Simulation summary

We ran r²SCAN+rVV10 on a single Cu adatom at a B step (with a triangular microfacet), with Zn in every second site of its edge, of Cu(111) (remark: the added element's arrangement is assumed) and found that its energy at the step's foot relative to the terrace is -0.673 eV.